First-principles data

- Fe2As (P4/nmm), Ni substituting for Fe (12-fold site), 1 in 16: r2SCAN density of states within about 0.4 eV of the Fermi energy 0.791 states/eV per atom, spin polarisation in the vicinity of the Fermi level -35.40 %, total spin moment m_s of the cell 37.11 Bohr magnetons, largest local spin magnetic moment μ_spin 2.789 Bohr magnetons